Simulation summary

Formula & Space group & System & Theory & Remark & Result \\
\hline
AlN & - & defect pair of a Hf dopant on an Al site and a B dopant on an Al site, charge 0, spin 1/2, about C1 symmetry, nucleus: N with 1 B at 1.58 Å, 2 Al at 1.94 to 1.95 Å and 1 Hf at 2.09 Å, 2.09 Å from the atom with the most spin & PBEsol on HSE06 geometries & - & isotropic ¹⁴N hyperfine coupling a 20.1 MHz; axial ¹⁴N hyperfine coupling b (A∥ = a + 2b) 1.65 MHz; quadrupole coupling eQVzz/h of ¹⁴N -1.53 MHz; net spin on the atom (in its Voronoi cell) 0.058 electrons \\
h-BN & P63/mmc, hexagonal & defect pair of a missing N atom and an Al dopant on a B site, at the measured lattice, charge 0, spin 1/2, about C2 symmetry, nucleus: N with 2 B at 1.41 to 1.43 Å and 1 Al at 1.79 Å, 2.9 Å from the atom with the most spin, mean of 2 alike & HSE06 hybrid DFT & - & isotropic ¹⁴N hyperfine coupling a 2.80 MHz; axial ¹⁴N hyperfine coupling b (A∥ = a + 2b) 0.61 MHz; quadrupole coupling eQVzz/h of ¹⁴N -1.35 MHz; field-gradient asymmetry η 0.14; net spin on the atom (in its Voronoi cell) 0.010 electrons; net s spin on the atom (in its PAW sphere) 0.001 electrons \\
sapphire (Al2O3) & - & defect pair of a N dopant on an O site and a Ca dopant on an Al site, charge +1, spin 1/2, about C1 symmetry, nucleus: N with 1 O at 1.42 Å, 2 Al at 1.88 to 1.90 Å and 1 Ca at 2.40 Å, part of the defect and with the most spin & DD-PBE0 on HSE06 geometries & this charge is never the stable one & isotropic ¹⁴N hyperfine coupling a 32.7 MHz; axial ¹⁴N hyperfine coupling b (A∥ = a + 2b) 35.2 MHz; quadrupole coupling eQVzz/h of ¹⁴N -6.81 MHz; net spin on the atom (in its Voronoi cell) 0.617 electrons \\
monoclinic HfO2 & P21/c, monoclinic & defect pair of a N dopant on an O site and an In dopant on a Hf site, charge +1, spin 1/2, on the O site with 3 Hf at a mean 2.08 Å, about C1 symmetry, nucleus: N with 1 O at 1.39 Å and 2 Hf at 2.14 to 2.25 Å, part of the defect and with the most spin & r2SCAN on HSE06 geometries & in a test radical the isotropic part was over 25% off the all-electron value & isotropic ¹⁴N hyperfine coupling a 58.2 MHz; axial ¹⁴N hyperfine coupling b (A∥ = a + 2b) 40.6 MHz \\
hexagonal La2O3 & P-3m1 & Hf on La's site next to N on O's site, charge +1, spin 1/2, on the O site with 6 La at a mean 2.73 Å, about C1 symmetry, nucleus: N with 1 Hf at 2.32 Å, 1 O at 2.63 Å and 5 La at 2.65 to 3.28 Å, part of the defect and with the most spin & HSE06 hybrid DFT & this charge is never the stable one & isotropic ¹⁴N hyperfine coupling a 17.0 MHz; axial ¹⁴N hyperfine coupling b (A∥ = a + 2b) 35.7 MHz; quadrupole coupling eQVzz/h of ¹⁴N 5.67 MHz; field-gradient asymmetry η 0.17; net spin on the atom (in its Voronoi cell) 0.852 electrons; net s spin on the atom (in its PAW sphere) 0.017 electrons \\
GaN & - & defect pair of a Mn dopant on a Ga site and a Cd dopant on a Ga site, charge 0, spin 3/2, about Cs symmetry, nucleus: N with 1 Mn at 1.79 Å, 2 Ga at 1.96 Å and 1 Cd at 2.26 Å, 1.79 Å from the atom with the most spin & r2SCAN on HSE06 geometries & in a test radical the isotropic part was over 25% off the all-electron value & isotropic ¹⁴N hyperfine coupling a -3.14 MHz; axial ¹⁴N hyperfine coupling b (A∥ = a + 2b) -1.45 MHz \\
beta-Si3N4 & - & defect pair of a P dopant on a Si site and a Mg dopant on a Si site, charge 0, spin 1/2, about C1 symmetry, nucleus: N with 3 Si at 1.73 to 1.75 Å, 2.75 Å from the atom with the most spin & r2SCAN on HSE06 geometries & in a test radical the isotropic part was over 25% off the all-electron value & isotropic ¹⁴N hyperfine coupling a 3.16 MHz; axial ¹⁴N hyperfine coupling b (A∥ = a + 2b) 1.93 MHz \\
monoclinic ZrO2 & - & defect pair of a N dopant on an O site and a Hf dopant on a Zr site, charge +2, spin 1/2, on the O site with 3 Zr at a mean 2.09 Å, about C1 symmetry, nucleus: N with 1 O at 1.38 Å, 1 Zr at 2.16 Å and 1 Hf at 2.24 Å, part of the defect and with the most spin & r2SCAN on HSE06 geometries & in a test radical the isotropic part was over 25% off the all-electron value & isotropic ¹⁴N hyperfine coupling a 57.4 MHz; axial ¹⁴N hyperfine coupling b (A∥ = a + 2b) 40.0 MHz \\